W₂SO₉ [Cmmm], at 6 gigapascals / BLYP / volume 13.5 Å³/atom